Compound & Space group & System & expt. & Theory & Remark & Formation energy [eV/atom] \\
\hline
Br4InNa2Tl & P-1 & - & - & GGA-PBEsol & - & -1.21 \\
HfNb2MoS8 & Imm2 & - & - & GAM & doubtful: it includes the strain energy of another functional's geometry & -0.58 \\
Pb2HgSeTe2 & I4/mmm & - & - & LDA & - & -0.24 \\
Pb3S2Te & P-3m1 & P3m1-ordered, unlike-pair fraction 33% & - & MACE-MPA-0 (machine-learned potential) & - & -0.49 \\
WMo3S7Se & P3m1 & - & - & LDA & doubtful: it includes the strain energy of another functional's geometry & -1.02 \\
HInO3Se & P-1 & - & - & r²SCAN & - & -0.89 \\
C8O4Se2 & Pca2_1 & - & - & r2SCAN+D3(BJ) & - & -0.05 \\
S2Sb & C2/m & starting from the C2 structure & - & r2SCAN+D4 & doubtful: it includes the strain energy of another functional's geometry & -0.32 \\
Fe5In4Mn & P4/mmm & - & - & HSE & doubtful: it includes the strain energy of another functional's geometry & 0.40 \\
RuTa & Cmcm & - & - & OFR2 & - & -0.22 \\
RuTi3Al4 & P4/mmm & - & - & GGA-PBEsol & - & -0.42 \\
HgMg2Se3 & C2/m & - & - & r²SCAN & - & -0.96 \\
HfIrNiSi2 & Cccm & - & - & SevenNet-l3i5 (machine-learned potential) & - & -0.83 \\
AgCo8 & I4/mmm & - & - & PET-OMat-S (machine-learned potential) & - & 0.15 \\
AlRe8Ti3 & P3m1 & - & - & r²SCAN & - & -0.21 \\
SC16 AsGa & - & - & AsGa (F-43m): formation enthalpy -17 kcal/mol, or -0.369 eV/atom (298 K) & r²SCAN & - & -0.29 \\
AgBaGa2In & Imm2 & - & - & SevenNet-l3i5 (machine-learned potential) & - & -0.40 \\
AuInPdZr & F-43m & - & - & MACE-MPA-0 (machine-learned potential) & - & -0.58 \\
NSnZr3 & Cmcm & - & - & r²SCAN & - & -1.15 \\
As2Au2BaMg & P-3m1 & - & - & PET-OMat-S (machine-learned potential) & - & -0.64 \\
Co3NiSi4Y2 & C222 & - & - & PET-OMat-S (machine-learned potential) & - & -0.83 \\
Co2Cu5 & R-3m & - & - & GGA-PBEsol & - & 0.03 \\
MgRbSb & P4/nmm & - & - & GGA-PBEsol & - & -0.58 \\
Ag2PbS3 & Cmc2_1 & - & - & LDA & doubtful: it includes the strain energy of another functional's geometry & -0.11 \\
Cl6GaRu & R-3 & - & - & HSE & - & -0.83 \\
TiZr3SiGe & P-6m2 & - & - & GGA-PBEsol & - & -0.64 \\
Co3CuTi2 & R-3m & - & - & GGA-PBEsol & - & -0.23 \\
Co2Ni3Pt5Cu6 & P1 & P1 order with 47% unlike pairs & - & SevenNet-0 (machine-learned potential) & - & 0.02 \\
C4Mo2SiTi & P3m1 & - & - & PET-MAD-S 1.6 (machine-learned potential) & - & 0.09 \\
MgZr3Ir2NiGa2 & Amm2 & - & - & HSE & - & -0.80 \\
Mo2S2Te4W & P3m1 & - & - & rev-vdW-DF2 & - & -0.41 \\
PtSe6SnTi & P3m1 & - & - & rev-vdW-DF2 & - & -0.60 \\